GGA-PBE predicts that monoclinic strontium scandium ruthenium oxide (Sr2ScRuO6) (P21/c, monoclinic) has a magnetic moment of 0.00 μB/atom.
r²SCAN gives Sc<sub>3</sub>Hg<sub>4</sub>Si (Immm, No. 71) a magnetic moment of 0.00 μB/atom.
r2SCAN+rVV10 predicts that GdBiI6 (R3) has a magnetic moment of 0.88 μB/atom.
r²SCAN gives LiFeCr<sub>4</sub>S<sub>8</sub> (F-43m, No. 216) a magnetic moment of 0.50 μB/atom.
r2SCAN+rVV10 predicts that K3CdTl5 (Cmcm) has a magnetic moment of 0.00 μB/atom.
r²SCAN predicts that K<sub>6</sub>CuSi<sub>2</sub>O<sub>8</sub> (P-1, No. 2) has a magnetic moment of 0.00 μB/atom.
r²SCAN gives PtAuF<sub>6</sub> (C2/m, No. 12) (remark: the magnetic order is undecided) a magnetic moment of 0.00 μB/atom.
r2SCAN+rVV10 predicts that Ge<sub>3</sub>As<sub>4</sub>Te<sub>2</sub> (P-3m1, No. 164) has a magnetic moment of 0.00 μB/atom.
r²SCAN gives LiFeH<sub>2</sub> (R-3m, No. 166) a magnetic moment of 0.00 μB/atom.
r²SCAN gives Sc4Os7Si6 (Im-3m) a magnetic moment of 0.06 μB/atom.
GGA-PBE predicts that CeTaO4 (Cmc21) has a magnetic moment of 0.17 μB/atom.
r²SCAN predicts that calcium metaborate (P2<sub>1</sub>, No. 4) has a magnetic moment of 0.00 μB/atom.
r²SCAN predicts that LaAu<sub>3</sub>O<sub>3</sub> (R-3c, No. 167) has a magnetic moment of 0.00 μB/atom.
r²SCAN predicts that ordered Hf<sub>1.5</sub>Zr<sub>1.5</sub>Al<sub>2</sub> (Cmmm, No. 65) has a magnetic moment of 0.00 μB/atom.
r²SCAN predicts that Zr<sub>2</sub>Ta<sub>3</sub>B<sub>14</sub> (Amm2, No. 38) has a magnetic moment of 0.00 μB/atom.
r²SCAN gives KCu<sub>4</sub>S<sub>4</sub> (I4/mmm, No. 139) a magnetic moment of 0.00 μB/atom.